First-principles data

Formula & Symmetry & Case & Functional & Remark & ΔH$_f$ [eV/atom] \\
\hline
CsKNbVN$_4$ & No. 25 & superlattice with a 2 + 2 repeat & r2SCAN meta-GGA & - & -0.98 \\
BeHgGe2As4 & I-4 & - & HSE06 hybrid DFT & - & -0.12 \\
Co$_2$PtPdCuSi & No. 115 & superlattice with a 4 + 4 repeat & r2SCAN meta-GGA & doubtful: it includes the strain energy of another functional's geometry & 0.02 \\
AlSe & No. 225 & - & HSE06 hybrid DFT & - & -0.46 \\
YNiCuZn & No. 160 & - & SevenNet-0 (machine-learned potential) & - & -0.33 \\
NbIr3 & Pm-3m & - & PET-OMat-S (machine-learned potential) & - & -0.59 \\
VSnO4 & P-421m & 2 + 2 superlattice & RPA@r2SCAN & - & -2.14 \\
AlSiP & No. 156 & - & PET-MAD-S 1.6 (machine-learned potential) & - & -0.43 \\
Rb$_2$AgAuC$_4$ & No. 47 & superlattice with a 1 + 1 repeat & DFT (PBEsol) & - & 0.36 \\
Zr2WSiGe & Pmc21 & 2 + 2 superlattice & r2SCAN meta-GGA & - & -0.72 \\
HfZrAl & C2/m & 2 + 2 superlattice & r2SCAN-L & doubtful: it includes the strain energy of another functional's geometry & -0.27 \\
La2AgAuO4 & P-1 & 1 + 1 superlattice & SevenNet-0+D3(BJ) (machine-learned potential) & - & -2.23 \\